Within DFT-r2SCAN, the Σ5 (310)[001] symmetric tilt grain boundary in fcc Ag (pulled along its normal at 0 K with the lateral lattice held, 40-site bicrystal 4.1 Å across at its narrowest with boundaries 13 Å apart, 450 eV cutoff, strain counted from the clean bicrystal's length) is found to have a distance between the Ag-Ag neighbours that the load stretches most (at the highest stress) of 4.70 Å, a radius of the largest void, to the nearest nucleus (at the highest stress) of 2.5 Å and a largest lateral slip between neighbouring atoms (at the highest stress) of 0.2 Å.